{"formula": "rhombohedral Ba3CdPtO6", "sg": "R-3c", "xc": "r2SCAN", "distance between the nearest platinum and oxygen atoms [Å]": 2.05, "distance between the nearest cadmium and oxygen atoms [Å]": 2.36, "distance between the nearest barium and oxygen atoms [Å]": 2.68}
{"formula": "orthorhombic Rb4Mg2PbSn", "sg": "Amm2", "xc": "r2SCAN", "distance to the convex hull [meV/atom]": 0.0, "cohesive energy of the solid [eV atom⁻¹]": 1.79, "density ρ [g/cm3]": 3.40, "energy of formation including the spin-orbit interaction [eV atom⁻¹]": -0.239}
{"formula": "orthorhombic SrRhPt", "sg": "Imma", "xc": "r2SCAN", "bare conduction-electron plasma energy E_p [eV]": 4.37, "lowest bare plasma energy over all polarisations [eV]": 4.21, "lowest bulk plasmon energy [eV]": 22.10, "−ε′/ε″ (633 nm)": 0.54, "α_s (opaque sample) [%]": 36, "T_vis of a 10 nm film [%]": 27}
{"formula": "monoclinic Ti5Ta4Nb", "sg": "C2/m", "xc": "r2SCAN", "Ti 3d partial density of states at the Fermi level per eV per Ti atom": 1.38, "Ta 5d partial density of states at the Fermi level per eV per Ta atom": 1.00, "Nb 4d partial density of states at the Fermi level per eV per Nb atom": 1.05}
{"formula": "orthorhombic Hf2Co3Pt3", "sg": "Pmmm", "xc": "r2SCAN", "DOS(E_F) [per eV per atom]": 0.29}
{"formula": "hexagonal ZrCr3Ge2", "sg": "P63/mmc", "xc": "r2SCAN", "magnetic moment per atom [μB per atom]": 0.33}
{"formula": "tetragonal SrLa2Au2", "sg": "P4/mbm", "xc": "r2SCAN", "mean Bader effective charge Q_B of Sr [e]": 0.93, "mean Bader effective charge Q_B of La [e]": 1.29, "mean Bader effective charge Q_B of Au [e]": -1.76}
{"formula": "orthorhombic Ta5Ru6Al", "sg": "Immm", "xc": "r2SCAN", "average interband dielectric loss factor ε″ over the 800–2500 nm band": 35}
{"formula": "tetragonal Ta3Ga2", "sg": "P4/mbm", "xc": "r2SCAN", "DOS(E_F) [per eV per atom]": 0.29}
{"formula": "orthorhombic V12PdGe3", "sg": "Pmmm", "xc": "r2SCAN", "number of electrons in occupied 3d states per V atom": 4.0, "mean energy of the filled vanadium 3d states measured from the Fermi level [eV]": -1.58, "number of electrons in occupied 4d states per Pd atom": 9.0, "mean energy of the filled palladium 4d states measured from the Fermi level [eV]": -4.65, "number of electrons in occupied 4s states per Ge atom": 1.3, "mean energy of the filled germanium 4s states measured from the Fermi level [eV]": -9.71}
{"formula": "tetragonal CaMg2Rh2", "sg": "P4/mbm", "xc": "r2SCAN", "ε_2 at 3 eV excluding the intraband (Drude) term": 11, "ε_2 at 5 eV excluding the intraband (Drude) term": 4.3}
{"formula": "KBePO4", "sg": "Pna21", "xc": "r2SCAN", "energy separation between the two highest valence bands [eV]": 0.06}